Calculated properties

crystal	system	method	remark	result
silicon (100) surface in the 2×1 reconstruction with one hydrogen atom at each end of every dimer	etch step (*Si)2(*SiH)SiF + HF(g) + H2O(g) → (*Si)2SiF2 + *SiH2 + H2O(g) (HF breaking the Si-Si dimer bond, with H2O as the proton's relay; doped with As; As in place of a subsurface Si, two bonds from the site), in-plane cell area of 1.18 nm²	HSE06-D3(BJ)//r2SCAN+rVV10	a state is metallic, and so sensitive to the k-mesh; for very heavy doping, and the dopant's effect is uncertain by about 0.1 eV; its electronic state is in doubt; its k-points omit Γ, so the gap may be too wide	calculated thin-slab band gap including surface states after the reaction step and removal of any gaseous product 0.06 eV
OH-terminated α-quartz SiO₂(0001) (geminal silanols, 9.7 OH/nm²)	etch step (*O)2SiF(OH) + HF(g) + NH3(g) → (*O)2SiF2 + H2O(g) + NH3(g) (HF replacing OH, with NH3 as the proton's relay), in-plane cell area of 1.44 nm²	HSE06-D3(BJ)//r2SCAN+rVV10	-	calculated gap between the highest occupied and lowest unoccupied levels of the thin slab before reaction, including surface states 7.45 eV; vacuum-referenced highest occupied eigenvalue of the slab prior to the step -9.12 eV; E_LUMO (slab, before reaction, vs. vacuum) -1.67 eV; calculated thin-slab band gap including surface states after the reaction step and removal of any gaseous product 7.41 eV; highest occupied orbital energy ε_HOMO of the slab relative to E_vac (post-step, any volatile product removed) -9.10 eV; vacuum-aligned lowest unoccupied level of the product slab, free of gaseous products -1.69 eV